Formula & Symmetry & Functional & Remark & Conduction-band effective mass [m0] \\
\hline
Y3Lu3WO12 & R3 & r2SCAN+D3(BJ) & doubtful & 5.20 \\